DFT results

Formula & Symmetry & Method & Result & lab value \\
\hline
K2As2P & Fmmm & r²SCAN+rVV10 & b-axis hole mass mh,b 0.40 m_0; a-axis hole mass mh,a 0.47 m_0; m*h,∥c 2.2 m_0 & - \\
AsCu₂Hf₄P & Pm & DFT-r2SCAN & single-crystal elastic constant C46 16.4 GPa & - \\
GaO₅ScSr₂ & Cmc2₁ & DFT-r2SCAN & scandium 3d occupation number per atom 1.3; normalized first moment of the occupied Sc 3d projected density of states about the VBM -1.75 eV; gallium 4s occupation number per atom 0.5; normalized first moment of the occupied Ga 4s projected density of states about the VBM -5.28 eV; gallium 4p occupation number per atom 0.8; normalized first moment of the occupied Ga 4p projected density of states about the VBM -3.10 eV & - \\
BaYAgTe2Se & C2/m & r²SCAN+rVV10 & single-crystal elastic constant C11 62.2 GPa; single-crystal elastic constant C12 30.7 GPa; single-crystal elastic constant C13 25.1 GPa; single-crystal elastic constant C22 86.8 GPa; single-crystal elastic constant C23 19.2 GPa; single-crystal elastic constant C33 80.6 GPa & - \\
Co₂GaNSr & Cmcm & DFT-HSE06 & theoretical band gap 0.00 eV & - \\
Zn2Ti3O8 & R-3m & DFT-r2SCAN & energy above the convex hull 92 meV atom⁻¹; crystal binding energy relative to isolated atoms 5.79 eV/atom; volumetric mass density 4.61 g/cm^3 & ZnTi1.5O4 (alloy, spinel, Fd-3m): density = 4.52 g/cm³ (X-ray density) \\
ErHO₁₂P₄ & P2₁/c & DFT-r2SCAN & E_form -2.51 eV/atom & - \\
GeLa₆S₄ & Cmcm & r²SCAN+rVV10 & net magnetic moment μ 0.09 μB/atom & - \\
AgBaBi & P6̄m2 & r²SCAN+rVV10 & bismuth 6p occupation number per atom 4.6; normalized first moment of the occupied Bi 6p projected density of states about EF -2.17 eV & - \\
CsNiO₂ & C2/c & r²SCAN+U & effective mass of electrons at an angle of 17° to the crystallographic a axis 48 m_0 & - \\
AmBrF & P4/nmm & DFT-r2SCAN & net magnetic moment μ 0.00 μB/atom & - \\
BiF₁₂Na₆ & P1̄ & DFT-r2SCAN & electric field gradient Vzz at Bi -11.4 ×10²¹ V/m²; (Vxx − Vyy)/Vzz at the Bi site 0.95; absolute value of the nuclear quadrupole coupling constant of bismuth 117 MHz; highest zero-field quadrupole resonance frequency of the Bi nuclei 17.9 MHz & - \\